## cadmium telluride (space group F-43m), 30° Shockley partial dislocation, Burgers vector 1/6⟨112⟩, line along ⟨110⟩, glide plane (111), core structure: shuffle set, without the glide set's core column, dipole array with cores 21 Å apart
r2SCAN meta-GGA results
remark: this method missed its lab check; the cell has little or no gap, so it may not be converged
average excess core energy per unit length of the Cd and Te cores over the most stable r2SCAN structure: 0.251 eV/Å

## wurtzite AlN alloyed with Mg and Si at 12.5% and 12.5% of the cation sites, respectively, zero stress, single Al36Mg6Si6N48 SQS, homogeneous polarization switching via the nonpolar h-BN-like phase
r2SCAN+rVV10 results
mean anion shift relative to the cation sublattice: 1.176 Å
mean effective charge of an anion over its switching displacement: -2.99 e

## α-cristobalite SiO2(101) slab with single (Q3) silanols at a coverage of 4.9 nm⁻², Ta atom (in CH3Cl3Ta; bonded to C and 3 Cl, and to 2 O of the surface) of the adsorbed product of the step O-TaCl4* + AlMe3 → O-TaMeCl3* + AlMe2Cl (earlier: TaCl5 binds at O-H and loses Cl as HCl), adsorbed at an areal density of 0.61/nm²
HSE06 ΔSCF on r2SCAN+rVV10 geometries results
remark: not checked against measurements; the product may have lower forms; less sure for a transition metal in a compound
ΔBE(Ta 4f7/2) vs. gas-phase TaCl5 (reference Ta bonded to 5 Cl): -0.99 eV

## ruthenium (space group P6_3/mmc), substitutional Na (NaRu)
RPBE on r2SCAN geometries results
remark: not checked against measurements
dissolution energy of Na, referenced to bulk Na: 3.20 eV